At the PET-MAD-S 1.6 (machine-learned potential) level, GeIr<sub>3</sub>Si<sub>2</sub>Ti<sub>3</sub> in P-6, hexagonal shows a bulk modulus of 182 GPa. At the HSE06 level, ordered Sn<sub>0.25</sub>Ge<sub>0.75</sub>C in Cm, monoclinic shows a calculated band gap of 0.9 eV. At the HSE06 level, a LaSn<sub>6</sub>V<sub>6</sub>(10-11) slab in P6/mmm, hexagonal (12.7 Å slab) shows a work function of 4.4 eV. At the r2SCAN-L level, Sc2HfIn3 in P4/mmm shows a density of states within about 0.2 eV of the Fermi level of 0.921 states/eV per atom. At the r2SCAN+rVV10 level, an Al<sub>6</sub>CuNiPt<sub>2</sub>(010) slab in Cm, monoclinic (6.2 Å slab) shows a calculated band gap of 0.0 eV. At the r2SCAN level, substitutional Hg on the Ga site in Al<sub>2</sub>GaP<sub>2</sub>Sb in I-4m2, tetragonal (1 out of 5) shows a lattice constant a of 4.010 Å, a lattice constant c of 17.47 Å, a mean distance from the doped site to its 4 nearest neighbours of 2.566 Å and a change in volume per atom of 1.059 %. At the r2SCAN level, Hf substituting for Ru in Ru2B3 in P63/mmc (1 in 16) shows a density of states within about 0.4 eV of the Fermi level of 0.224 states/eV per atom. According to HISS, beta-Al<sub>2</sub>O<sub>5</sub>Ti has a calculated widest gap near the Fermi level of 5.717 eV and a calculated gap between filled and empty levels of 5.717 eV. At the LDA level, a neutral missing Hf atom (next to 6 Se) in ordered HfSe<sub>1.5</sub>Te<sub>0.5</sub> in Cm, monoclinic (supercell size: 36 atoms, reference: pure elements) (remark: doubtful: it includes the strain energy of another functional's geometry) shows a formation energy of 6.1 eV. According to r2SCAN, an AgCl<sub>6</sub>K<sub>2</sub>V(10-10) slab in P-3m1, trigonal (11.9 Å slab) has a largest spin moment on one atom of 1.833 μB. At the PBEsol level, a H<sub>2</sub>HfTe(11-20) slab in R3m, rhombohedral (5.3 Å slab) shows an electron affinity of 4.1 eV. According to HSE06, a CoTeY<sub>3</sub>(010) slab in P2<sub>1</sub>/m, monoclinic (11.6 Å slab) has a density of states within about 0.2 eV of the Fermi level of 0.512 states/eV per atom. At the HSEsol level, AlCo<sub>6</sub>Fe<sub>5</sub> in Immm, orthorhombic shows a density of states within about 0.4 eV of the Fermi level of 0.119 states/eV per atom, a spin polarisation near the Fermi level of 91.53 % and a largest spin moment on one atom of 3.244 μB. According to PBEsol, Pd<sub>2</sub>PuSi<sub>2</sub> in I4/mmm, tetragonal (remark: not the ground state) has a calculated band gap of 0.0 eV. According to r2SCAN+SOC, a neutral Nb-on-Ni antisite defect (site 3 of 3) in NbNi<sub>7</sub> in P-6m2, hexagonal (simulation box of 24 atoms) (remark: doubtful: the average over energy may be far from the value at the Fermi level itself, and can even change the other way) has a density of states within about 0.4 eV of the Fermi level of 1.030 states/eV per atom. According to PBEsol, a neutral missing Hg atom in β-Ag<sub>2</sub>HgI<sub>4</sub> (supercell size: 35 atoms, reference: pure elements) has a formation energy of 1.8 eV. At the HSE06 level, substitutional Pb on the Sn site in CdCu<sub>2</sub>S<sub>2</sub>Se<sub>2</sub>Sn in Fmm2, orthorhombic (1 out of 4) shows a substitution energy of 0.9 eV. At the B3PW91 level, a neutral missing P atom in BaFMgP in P4/nmm, tetragonal (simulation box of 64 atoms) shows a calculated widest gap near the Fermi level of 1.698 eV and a largest spin moment on one atom of 0.009 μB. According to PBEsol, a neutral missing N atom (site 2 of 4) in AlN<sub>4</sub>NbW<sub>2</sub> in Pm, monoclinic (simulation box of 32 atoms) has a density of states within about 0.4 eV of the Fermi level of 0.378 states/eV per atom. At the PBEsol level, Ga<sub>2</sub>MgPt<sub>2</sub>Zn<sub>2</sub> in R-3m, rhombohedral shows a lowest optical phonon at the zone centre (negative if imaginary) of 54.33 cm⁻¹. According to r2SCAN, substitutional Sn on the Ga site (site 1 of 3) in Ga<sub>3</sub>GeSc<sub>4</sub> in Pmm2, orthorhombic (1 out of 12) has a substitution energy of 0.1 eV. At the vdW-DF-cx level, a neutral missing Mg atom (site 2 of 3) in Mg<sub>5</sub>Pd in P4/mmm, tetragonal (simulation box of 24 atoms) shows a density of states within about 0.4 eV of the Fermi level of 0.372 states/eV per atom. According to r2SCAN, substitutional Ga on the vanadium site in scheelite O<sub>4</sub>ScV (1 out of 8) has a lattice constant a of 4.869 Å, a lattice constant c of 10.60 Å, a mean distance from the doped site to its 4 nearest neighbours of 1.854 Å and a change in volume per atom of 0.566 %. According to HSE06, an orthorhombic LaO<sub>4</sub>Ta(110) slab (7.6 Å slab) has an electron affinity of 1.3 eV.